{"compound": "ZnThBr6", "space_group": "C2/m", "method": "r2SCAN+rVV10", "remark": "doubtful: it includes the strain energy of another functional's geometry", "formation energy [eV per atom]": -1.7}
{"compound": "cubic CuAuSn", "space_group": "F-43m, #216", "method": "SevenNet-0 (machine-learned potential)", "lowest optical phonon at the zone centre (negative if imaginary) [cm⁻¹]": 96.20}
{"compound": "SbInF6", "space_group": "R-3", "method": "PET-OMat-S (machine-learned potential)", "volume [Å³ per atom]": 18}
{"compound": "orthorhombic Al3GaC2O2", "space_group": "Fmm2, #42", "system": "[010] axis strained uniaxially by +1.6%", "method": "r2SCAN", "energy relative to the unstrained cell [meV/atom]": 2.062, "uniaxial stress, positive in tension [GPa]": 3.582}